r²SCAN gives As at the Cu position in copper oxide CuO [P4$_2$/mmc, no. 131] (1 out of 16) a density of states within about 0.4 eV of the Fermi level of 0.595 states/eV per atom.

TASK gives Pb at the Sn position in Ta-Co-Sn compound Ta$_6$CoSn$_2$ [P31m, no. 157] (1 out of 6) a density of states within about 0.4 eV of the Fermi level of 0.521 states/eV per atom.